Computed values

- bare rutile TiO2(110), surface Ti atom (bonded to H and 5 O; 1.0 Å below the adsorbate-free surface's top heavy atom) beside the adsorbed product of the step H2 → H* + H* (H2 dissociates at a bond to H), coverage 0.87 per nm²: HSE06 ΔSCF on r²SCAN+rVV10 geometries (remark: its calibration, in a metal, may not carry over; the product may have lower forms; less sure, as electrons probably drifted into a level that the hole pulls down; less sure for a transition metal in a compound) Ti 2p3/2 core ionization energy (relative to the vacuum level of the surface with no adsorbate, calibrated using one experimental peak) 463.62 eV
- clean TiN(100) surface, surface Ti atom (bonded to 5 N, and to F of the adsorbate; 0.1 Å below the adsorbate-free surface's top heavy atom; one of 2 alike) beside intact adsorbed SiF2, at a coverage of 0.86/nm²: r²SCAN ΔSCF on r²SCAN+rVV10 geometries (remark: its lab check passed, but had no case like this; its calibration, in a metal, may not carry over) Ti 2p3/2 binding energy (referenced to the Fermi level, calibrated to one measured line) 454.88 eV